First-principles data

HISS run on interstitial H near the HfO2/Si(001) interface, 0.8 Å into the amorphous HfO2 from interface 2, the lower (001) face of Si against HfO2, bonded to 1 O at charge +1, bonded to 2 Hf at charge -1, Fermi level at the VBM of Si, against H2 molecules (remark: one site in one model; not checked against measurements) finished: defect formation energy E_f for q = +1 = -0.93 eV
HISS run on near-interface H interstitial at Al2O3 on Al0.25Ga0.75N(0001), 5.1 Å into amorphous Al2O3 from interface 1 (Ga face, (0001), of Al0.25Ga0.75N against Al2O3), bonded to 1 O at charge +1 and to 2 Al at charge -1, EF at the Al0.25Ga0.75N VBM, vs. H2 molecules (remark: one site in one model; its depth differs with its charge; not checked against measurements) finished: defect formation energy E_f for q = -1 = 4.21 eV
DFT (r2SCAN) run on interstitial O near the interface of amorphous HfO2 on amorphous Al2O3, 5.5 Å into the amorphous Al2O3 from interface 1, bonded to 1 Al + 1 O at charge +1, bonded to 3 Al at charge -2, Fermi level at the VBM of amorphous HfO2, against O2 molecules (remark: one site in one model; not converged with the cell's size; not checked against measurements) finished: defect formation energy E_f for q = -2 = 3.03 eV
r2SCAN+rVV10//rev-vdW-DF2 run on CHC on η2-CuAl(001) with mixed Al/Cu termination (cell axes ordered b < c < a) (remark: the same calculation in rev-vdW-DF2 missed its lab check) finished: formation energy relative to CH4(g) and H2(g) = 3.97 eV
hybrid DFT (HSE06) run on gallium substituting for hafnium near the interface of amorphous HfO2 on amorphous InGaZn4O7, 6.0 Å into the amorphous HfO2 from interface 2, at a site bonded to 6 O, Fermi level at the VBM of amorphous InGaZn4O7, against α-Ga and hcp Hf (remark: one site in one model; not converged with the cell's size; a hybrid's energy for a metal is a doubtful reference; not checked against measurements) finished: defect formation energy E_f for q = +3 = 4.82 eV
DFT (r2SCAN) run on substitutional nitrogen impurity (N_O) in amorphous InGaZnO4, n-type limit (EF at the CBM), ½N2 and ½O2 reservoirs, O site with pre-defect bonds Ga–O 1.88 and 1.96 Å, Zn–O 2.08 Å, In–O 2.28 Å (remark: a learned potential made the glass; not checked against measurements, and a related check on crystals missed; one site in one model; includes a lasting rearrangement of the glass) finished: E^f (q = +1) = 4.96 eV
HISS run on zinc substituting for hafnium near the interface of amorphous HfO2 on amorphous InGa3Zn2O8, 1.3 Å from interface 2 into the amorphous HfO2 layer, 6 O neighbours, Fermi level at the valence-band maximum of amorphous InGa3Zn2O8, elemental references hcp Zn and hcp Hf (remark: one site in one model; a hybrid's energy for a metal is a doubtful reference; not checked against measurements) finished: defect formation energy E_f for q = 0 = 10.38 eV, defect formation energy E_f for q = -1 = 12.02 eV
RPBE//rev-vdW-DF2 run on atomic O adsorbed on Mo(110) precovered with 1.1 PhMe per nm², 1.75 nm² cell (remark: the same calculation in rev-vdW-DF2 missed its lab check on clean surfaces) finished: formation energy relative to H2O(g) and H2(g) = -1.36 eV
rev-vdW-DF2 run on H adatom on Al/Co-terminated CoAl(110) pre-dosed with AlCl at 5.5 nm⁻², supercell area of 0.91 nm² (remark: this method missed its lab check on clean surfaces) finished: formation energy with H2(g) as the reference state = -0.69 eV, coverage-induced change in adsorption energy from the clean surface (positive if weaker) = 0.05 eV
HISS run on H_i near the interface between amorphous SiO2 and β-Ga2O3(-201), 5.9 Å into the amorphous SiO2 from interface 2, bonded to 1 O at charge +1, bonded to 1 Si at charge -1, Fermi level at the VBM of β-Ga2O3, against H2 molecules (remark: one site in one model; includes a wider rearrangement of the stack; not converged with the cell's size; not checked against measurements) finished: defect formation energy E_f for q = -1 = 4.62 eV
r2SCAN+rVV10//rev-vdW-DF2 run on CNH on the Si-terminated IrSi(011) surface (axes b < a < c) with a precoverage of 15.3 Si per nm², supercell area of 1.57 nm² (remark: the same calculation in rev-vdW-DF2 missed its lab check on clean surfaces; the surface itself rearranges; an adsorbed state may be short-lived; the layer is metastable) finished: formation energy relative to CH4(g), NH3(g) and H2(g) = 1.88 eV, coverage-induced change in adsorption energy from the clean surface (positive if weaker) = 0.00 eV
HISS run on interstitial silicon near the interface of SiO2 on Si3N4, 2.3 Å into the amorphous Si3N4 from interface 1, bonded to 2 N at charge +2, bonded to 1 N + 3 Si at charge -2, Fermi level at the VBM of amorphous Si3N4, against Si (remark: one site in one model; not checked against measurements) finished: defect formation energy E_f for q = 0 = 2.69 eV
DFT (r2SCAN) run on Si vacancy near the SiO2/Si0.75Ge0.25(110) interface (Si0.75Ge0.25 strained to Si), 8.5 Å from interface 2 on the Si0.75Ge0.25 side, 1×Ge + 3×Si neighbours, εF at the Si0.75Ge0.25 VBM, vs. Si (remark: one site in one model; a nearby site is lower; a lower state of another sort isn't counted; not checked against measurements) finished: defect formation energy E_f for q = +1 = 3.87 eV, defect formation energy E_f for q = 0 = 3.52 eV, defect formation energy E_f for q = -2 = 4.49 eV
DFT (r2SCAN) run on V_O near the Al2O3/GaAs(001) interface (Ga-terminated GaAs), 0.1 Å into the amorphous Al2O3 from interface 2, the lower cation-terminated (001) face of GaAs against Al2O3, at a site bonded to 1 Al + 2 Ga, Fermi level at the VBM of GaAs, against O2 molecules (remark: one site in one model; a lower structure may be missing; not checked against measurements) finished: defect formation energy E_f for q = +2 = 4.34 eV
DFT (r2SCAN) run on O_i near the a-Al2O3/a-InGa3Zn2O8 interface, 0.8 Å into the amorphous InGa3Zn2O8 from interface 1, bonded to 1 O + 1 Zn at charge +1, bonded to 1 Al + 1 Ga + 1 Zn at charge -2, Fermi level at the VBM of amorphous InGa3Zn2O8, against O2 molecules (remark: one site in one model; includes a wider rearrangement of the stack; the defect moves or rebonds away from this site; its depth differs with its charge; not checked against measurements) finished: defect formation energy E_f for q = -1 = 2.40 eV
HSE06+D3(BJ) run on interstitial O defect in the near-interface region of an amorphous HfO2/monolayer MoS2 stack, 0.2 Å into the monolayer MoS2 from interface 2, bonded to 1 Hf + 1 S at charge 0, bonded to 1 H + 2 Hf at charge -2, Fermi level at the VBM of monolayer MoS2, against O2 molecules (remark: one site in one model; not checked against measurements) finished: defect formation energy E_f for q = 0 = -0.70 eV, defect formation energy E_f for q = -1 = 1.40 eV